Computed values

| formula | case | method | remark | hafnium 4f7/2 core-electron binding energy shift (ΔCEBE) from the same level in the substrate [eV] | initial-state component of the Hf 4f7/2 binding energy shift with respect to the substrate line [eV] | ΔBE_final(Hf 4f7/2) vs. substrate peak [eV] |
|---|---|---|---|---|---|---|
| aminated monoclinic HfO2(001), with 3.8 bridging NH2 and 3.8 bridging OH per nm² | surface Hf atom (bonded to 5 O and N, and to F of the adsorbate; 1.3 Å below the adsorbate-free surface's top heavy atom) beside reacted F2 (split into F (on N) and F (on Hf)), coverage 0.95 per nm² | r2SCAN ΔSCF on r2SCAN+rVV10 geometries | its lab check passed, but had no case like this; the surface is metastable, as it has a lower form; other products may be lower; less sure for a transition metal in a compound | 0.09 | -0.13 | 0.22 |